{"formula": "Zn6As3Br2Cl", "sg": "#24", "xc": "r²SCAN+rVV10", "mean atomic volume [Å3/atom]": 24}